Computed values

r²SCAN gives a Sb-on-Mo substitution (Sb_{Mo}) in MoTaN [P4/nmm] (sublattice concentration 1/8) a substitution energy E_sub of 2.94 eV.
r2SCAN+rVV10 predicts that a Cl-on-Te substitution (Cl_{Te}) (3-fold site) in SnSb2Te4 [R-3m] (sublattice concentration 1/16) has a substitution energy E_sub of -0.17 eV.
GGA-PBEsol predicts that a F-on-B substitution (F_{B}) in AlB2-type YB2 [P6/mmm] (sublattice concentration 1/36) has a substitution energy E_sub of -1.10 eV.
BEEF-vdW predicts that an As-on-Si substitution (As_{Si}) in Pt6Ca2Si3 [P31m] (sublattice concentration 1/9) has a substitution energy E_sub of 0.64 eV.
PET-MAD-S 1.6 (machine-learned potential) predicts that Bi substituting for Pb (next to 6 S) in MgPb3S2Se2 [R3m] (1 in 12) has a substitution energy E_sub of 1.15 eV.
r2SCAN+SOC predicts that Pb substituting for Ag in TiMo5IrAg [Pmm2] (1 in 4) has a substitution energy E_sub of 0.10 eV.
GGA-PBEsol predicts that a Mn-on-Fe substitution (Mn_{Fe}) in FeKO2 [I-42d] (sublattice concentration 1/8) has a substitution energy E_sub of -0.47 eV.
r²SCAN predicts that Ca substituting for Sr in SrGeOSe2 [P212121] (1 in 8) has a substitution energy E_sub of 0.38 eV.
GGA-PBEsol gives a Li-on-Ag substitution (Li_{Ag}) in AgAsO3 [R-3] (sublattice concentration 1/8) a substitution energy E_sub of -3.47 eV.
MACE-MPA-0 (machine-learned potential) gives a Te-on-I substitution (Te_{I}) in NaICl2 [R-3m] (sublattice concentration 1/7) (remark: doubtful: it relaxed to a cell whose proportions differ from the given one's by over 8%) a substitution energy E_sub of 1.08 eV.
r²SCAN gives In substituting for Pt in Ba4PtO6 [R-3c] (1 in 4) a substitution energy E_sub of -1.41 eV.
PET-OMat-S (machine-learned potential) predicts that a S-on-P substitution (S_{P}) in Al3CuP2Se2 [P-4m2] (sublattice concentration 1/8) has a substitution energy E_sub of 0.16 eV.
vdW-DF3-opt2 predicts that In substituting for Al (next to 3 Ag and 9 Al) in AgCuAl2 [P3m1] (1 in 18) (remark: doubtful: it includes the strain energy of another functional's geometry) has a substitution energy E_sub of 0.74 eV.
r²SCAN predicts that a vanadium-on-Sn substitution in NiAs-type SnPt (sublattice concentration 1/16) (remark: doubtful: the run may have ended in a false, metastable or unconverged electronic or spin state) has a substitution energy E_sub of 1.14 eV.
GGA-PBEsol predicts that Ga substituting for Si in TiOsRuSi [F-43m] (1 in 8) has a substitution energy E_sub of 0.91 eV.
GGA-PBEsol gives an Au-on-Pd substitution (Au_{Pd}) (site 5 of 7) in Ag3Pd13 [Amm2] (sublattice concentration 1/26) a substitution energy E_sub of -0.20 eV.
HSE predicts that a Mn-on-Ge substitution (Mn_{Ge}) in beta-MoGe2 [I4/mmm] (sublattice concentration 1/18) has a substitution energy E_sub of 0.86 eV.
GGA-PBEsol gives a Co-on-Fe substitution (Co_{Fe}) in FeZr3Si3 [C2/m] (sublattice concentration 1/6) a substitution energy E_sub of -0.24 eV.
mBEEF predicts that a Pt-on-Fe substitution (Pt_{Fe}) in AlIrFeMn [R3m] (sublattice concentration 1/8) (remark: doubtful: it includes the strain energy of another functional's geometry) has a substitution energy E_sub of -0.23 eV.
PET-MAD-S 1.6 (machine-learned potential) gives a Se-on-Te substitution (Se_{Te}) (next to 2 Bi, 3 K and 1 Sc) in BiScK2Te4 [P2/m] (sublattice concentration 1/16) a substitution energy E_sub of -0.42 eV.
MS-PBEl predicts that a Pb-on-Al substitution (Pb_{Al}) (site 4 of 5) in Al5NiPt3 [P3m1] (sublattice concentration 1/20) (remark: doubtful: it includes the strain energy of another functional's geometry) has a substitution energy E_sub of 1.77 eV.
r²SCAN predicts that an In-on-Zn substitution (In_{Zn}) (next to 4 Ir and 6 Zn) in Zn8Ir4La [C2/m] (sublattice concentration 1/16) has a substitution energy E_sub of 0.39 eV.
MACE-MPA-0 (machine-learned potential) gives a Ni-on-Pd substitution (Ni_{Pd}) in InAuPd2Sc4 [R-3m] (sublattice concentration 1/8) a substitution energy E_sub of 0.94 eV.
GGA-PBEsol gives a Sn-on-Zn substitution (Sn_{Zn}) in ZnHg2La [Fm-3m] (sublattice concentration 1/8) (remark: doubtful) a substitution energy E_sub of -0.48 eV.